DFT results

[PBE-D4] Mg-ZIF with CH₃ at the 2-position and Br at the 4- and 5-positions of the linker: stiffness under even strain = 8.46 GPa, static permittivity = 2.45, largest sphere that fits = 9.60 Å
[PBE-D3] SiO₂ zeolite TON with 3 bridging CF₂ groups: stiffness under even strain = 26.6 GPa, static permittivity = 3.79, binding of H2O = 35.4 kJ/mol
[PBE-D4] ZIF built from Cd nodes and linkers having Cl in position 2 and N in positions 4 and 5: stiffness under even strain = 6.68 GPa, static permittivity = 2.16, density = 1.02 g/cm³
[PBE-D4] SiGeO₄ with the CAN topology and 11 –CF₂– linkages: stiffness under even strain = 35.2 GPa, static permittivity = 3.93, density = 2.53 g/cm³
[PBE-D4] Be ZIF with F at position 2 and H at 4 and 5: stiffness under even strain = 8.36 GPa, static permittivity = 2.06, density = 0.966 g/cm³
[PBE-D4] ZIF built from Zn nodes and linkers having F in position 2 and N in positions 4 and 5: stiffness under even strain = 9.82 GPa, static permittivity = 1.97, density = 0.937 g/cm³
[r2SCAN-D4] Zn ZIF with F at position 2 and Cl at 4 and 5: stiffness under even strain = 6.63 GPa, largest sphere that fits = 8.29 Å
[the DFT code (rVV10)] ZIF built from Be nodes and linkers having Br in position 2 and H in positions 4 and 5: stiffness under even strain = 15.9 GPa, static permittivity = 2.34, density = 1.54 g/cm³
[PBE-D4] ZIF built from Mg nodes and linkers having Br in position 2 and Cl in positions 4 and 5: stiffness under even strain = 6.03 GPa, static permittivity = 2.43, largest sphere that fits = 9.39 Å
[r2SCAN-D4] ZIF built from Zn nodes and linkers having Br in position 2 and N in positions 4 and 5: stiffness under even strain = 10.9 GPa, largest sphere that fits = 10.1 Å
[PBE-D4] Be ZIF with Cl at position 2 and N at 4 and 5: stiffness under even strain = 16.6 GPa, refractive index = 1.362, static permittivity = 2.08
[PBE-D3] Be ZIF with Br at position 2 and N at 4 and 5: stiffness under even strain = 17.0 GPa, static permittivity = 2.22, largest sphere that fits = 8.39 Å
[PBE-D3] Cd ZIF with Cl at position 2 and H at 4 and 5: stiffness under even strain = 4.88 GPa, static permittivity = 2.08, largest sphere that fits = 12.4 Å
[the DFT code (rVV10)] ATO-type SiO2 with 12 CH2 bridges: stiffness under even strain = 36.8 GPa, static permittivity = 4.01, binding of H2O = 36.3 kJ/mol
[the DFT code (rVV10)] solid with formula unit GaIn[Co(CN)₆]2: stiffness under even strain = 35.6 GPa, binding of H2O = 38.8 kJ/mol, largest sphere that fits = 3.72 Å
[PBE-D3] ZIF built from Mg nodes and linkers having Br in position 2 and N in positions 4 and 5: stiffness under even strain = 8.19 GPa, static permittivity = 2.30, largest sphere that fits = 10.7 Å
[the DFT code (rVV10)] SiGeO₄ zeolite TON with 6 bridging CH₂ groups: stiffness under even strain = 25.4 GPa, static permittivity = 4.57, density = 2.45 g/cm³
[PBE-D3] InSc[Rh(CN)6]2: stiffness under even strain = 51.7 GPa, binding of H2O = 28.2 kJ/mol, largest sphere that fits = 4.28 Å
[PBE-D4] InY[Ir(CN)6]2: stiffness under even strain = 32.4 GPa, binding of H2O = 36.4 kJ/mol, largest sphere that fits = 4.15 Å